DFT results

crystal, system, method, remark, "base-10 logarithm of the reaction probability per incident gas molecule at 300 °C, if not blocked by the layer"
the reaction Rh(cod)(Cp)* → Rh(cod)* + (Cp)* on Rh(211) precovered with 7.3 CO per nm², "1.78 nm² cell, cod: 1,5-cyclooctadiene", harmonic transition-state theory on RPBE//rev-vdW-DF2, "may be too fast, as any rise to the separated fragments isn't counted", -29.8
"2,3-dimethylbutadiene (dmbd) ligand-loss step Ru(dmbd)(CO)3* → Ru(CO)3* + dmbd* on Ru(10-15) precovered with 5.9 CO per nm²", "1.69 nm² cell, dmbd: 2,3-dimethylbutadiene", harmonic transition-state theory on rev-vdW-DF2, "this method missed its lab check on clean surfaces' barriers; any barrier to entering the layer is left out; no saddle was found on the path; may be too fast, as any rise to the separated fragments isn't counted", 0.0
surface reaction TaCl5_ad → TaCl4_ad + Cl_ad on Si-terminated TaSi2(10-12) in the presence of 13.8 coadsorbed H per nm², simulation cell of 1.53 nm² in the surface plane, harmonic transition-state theory on r2SCAN+rVV10//rev-vdW-DF2, "the same calculation in rev-vdW-DF2 missed its lab check on clean surfaces' barriers; the surface itself rearranges; any barrier to entering the layer is left out; may be too fast, as any rise to the separated fragments isn't counted", -5.4
reaction Ir(cod)(Cp)* → Ir(Cp)* + cod* on Ir(211) precovered with 7.7 O per nm², "1.82 nm² cell, cod: 1,5-cyclooctadiene", harmonic transition-state theory on rev-vdW-DF2, "this method missed its lab check on clean surfaces' barriers; any barrier to entering the layer is left out; may be too fast, as any rise to the separated fragments isn't counted", -2.9
dissociation of adsorbed (CH3)3CNH2 into adsorbed (CH3)3CNH and H on NH-precovered Mo(110) (10.7 NH per nm²), simulation cell of 1.12 nm² in the surface plane, harmonic transition-state theory on RPBE//rev-vdW-DF2, "may be too fast, as any rise to the separated fragments isn't counted", -19.2